Simulation summary

AgLiS (F-43m, No. 216) was studied in HSE06, where its conduction-band effective mass equals 0.20 m_0.
HfTi2SnC4 (P3m1) was studied in HSE06 (remark: doubtful), where its reciprocal of the direction-averaged inverse hole effective mass equals 0.731 m_0.
Within PET-OMat-S (machine-learned potential), PbCu2Te3 (Imm2, No. 44) (remark: without LO-TO splitting) is found to have an ω_max(Γ) of 174 cm⁻¹.
GaInZn2 (P4/mmm, No. 123) was studied in PBEsol, where its N(E) within ~0.2 eV of EF equals 0.351 states/eV per atom.
Within r2SCAN, GaAl3P2Bi2 (R3m, No. 160) is found to have a crystal density of 5.050 g/cc, a mean nearest-neighbor separation of 2.491 angstrom, a lattice parameter a of 4.176 angstrom, a unit cell dimension c of 41.19 angstrom and an average distance from the Bi site to its 4 nearest neighbors of 2.669 angstrom.
Within revTPSS, Ag2La2SbP (P-6m2, No. 187) is found to have a N(E) within ~0.2 eV of EF of 0.870 states/eV per atom.
Li2CsSb (R-3m, No. 166) was studied in PBEsol+D3(BJ), where its θD^el equals 215.1 K.
Within PBEsol, AlWSe4 (Cmmm, No. 65) is found to have a formation energy per atom of -0.30 eV atom⁻¹.